DFT results

AgLiK2F6 (Fm-3m); DFT (r2SCAN); largest on-site spin moment (sphere-integrated) 0.95 μ_B
FePdAs (P21/m); DFT (r2SCAN); largest on-site spin moment (sphere-integrated) 2.63 μ_B
LiTlOsCl6 (P-31c); r2SCAN+rVV10; largest on-site spin moment (sphere-integrated) 1.16 μ_B
Cu2O5Se (C2/c); r2SCAN+U; largest on-site spin moment (sphere-integrated) 0.69 μ_B; average spin splitting in the highest 1 eV of occupied states 0.074 eV; mean spin splitting ⟨ΔEs⟩ of the empty bands (lowest 1 eV) 0.088 eV; E(best non-AM order) − E(best AM order) 1.5 meV per magnetic atom
Pa2ScNa3Te6 (C2/m); r2SCAN+rVV10; largest on-site spin moment (sphere-integrated) 1.38 μ_B
Ba3CoO5 (I4/mcm); r2SCAN+U; largest on-site spin moment (sphere-integrated) 2.95 μ_B
MoMn2SnN (P4/mmm); DFT (r2SCAN); largest on-site spin moment (sphere-integrated) 3.06 μ_B; E(best non-AM order) − E(best AM order) -15 meV per magnetic atom
BaCoSiO4 (P63); r2SCAN+U; largest on-site spin moment (sphere-integrated) 2.50 μ_B; average spin splitting in the highest 1 eV of occupied states 0.009 eV; mean spin splitting ⟨ΔEs⟩ of the empty bands (lowest 1 eV) 0.006 eV; E(best non-AM order) − E(best AM order) 0.2 meV per magnetic atom